| compound | space group | case | theory | result |
|---|---|---|---|---|
| cubic V3PtN | No. 221 | - | LAK | N(E) within ~0.2 eV of EF 0.915 states/eV per atom |
| tetragonal LuZrTi2P2 | No. 107 | -1.5% biaxial strain in the (001) plane | GGA-PBEsol | N(E) within ~0.2 eV of EF 0.672 states/eV per atom; strain energy 7.067 meV per atom; average in-plane normal stress (+ tensile, − compressive) -4.749 GPa |
| tetragonal zirconium monosulfide | No. 129 | -1.6% biaxial strain in the (110) plane | TM | N(E) within ~0.2 eV of EF 0.646 states/eV per atom; strain energy 9.985 meV per atom; average in-plane normal stress (+ tensile, − compressive) -5.895 GPa |
| hexagonal HfZrCN | No. 187 | - | LDA | N(E) within ~0.2 eV of EF 0.243 states/eV per atom |
| tetragonal CoNi2Ga | No. 123 | -1% uniaxial strain along [001] | r2SCAN+rVV10 | N(E) within ~0.2 eV of EF 0.584 states/eV per atom; mean carrier speed at the Fermi energy 2.874 10⁵ m/s; spin polarisation of the electronic states near the Fermi level -63.68 %; max. atomic spin moment ms 1.785 μB; strain energy 0.471 meV per atom; σ (uniaxial, tension positive) -1.323 GPa |
| hexagonal Cu3InSb | No. 187 | - | HSE06 | N(E) within ~0.2 eV of EF 0.297 states/eV per atom |
| tetragonal Au2CuAl | No. 123 | on the lattice of Pt2CuAl | rev-vdW-DF2 | N(E) within ~0.2 eV of EF 0.284 states/eV per atom; mean carrier speed at the Fermi energy 10.79 10⁵ m/s |
| 1T-NiTe2 | P-3m1 | - | LDA | N(E) within ~0.2 eV of EF 0.508 states/eV per atom; mean carrier speed at the Fermi energy 6.316 10⁵ m/s |